DFT results

According to HSE06, tetragonal CdIn2GeAs4 (space group I-42m, #121) has a calculated direct band gap of 0.47 eV, a calculated fundamental gap including spin–orbit effects of 0.38 eV and a calculated minimum direct band gap with spin-orbit coupling of 0.38 eV.